BiScO4 in Cmmm; DSH; computed direct gap Eg,dir 2.835 eV
ordered TlRbTe0.5Se0.5 in C2/c; vdW-DF; computed direct gap Eg,dir 0.914 eV
Al2GaAs3 in P3m1; HSE; computed direct gap Eg,dir 2.036 eV
zinc polonide in P63mc, +3% equibiaxial strain in (0001); r2SCAN0 (remark: doubtful); computed direct gap Eg,dir 1.192 eV
NaSbO2 in C2/c; TASK; computed direct gap Eg,dir 2.255 eV
HgCdSTe in R3m; M08-SO; computed direct gap Eg,dir 1.565 eV
Ga3NAs2 in I-4m2; HSE; computed direct gap Eg,dir 0.307 eV
ordered Cd0.375Hg0.625O in P1, under 6 GPa pressure; HSE06+D3(BJ); computed direct gap Eg,dir 1.542 eV